Computed values

Fe₆Co₂Pt [#71] by HSE06 (remark: doubtful: it includes the strain energy of another functional's geometry) -> ΔE_mix vs. I4/mmm Co₈Pt and I4/mmm Fe₈Pt -157.3 meV per atom